Computed values

Crystal & Space group & Theory & Lowest zone-center optical phonon frequency (negative if imaginary) [cm^-1] \\
\hline
rhombohedral Mg1 Pb4 Se2 Te3 & R3m, No. 160 & MACE-MPA-0 (machine-learned potential) & 27.81 \\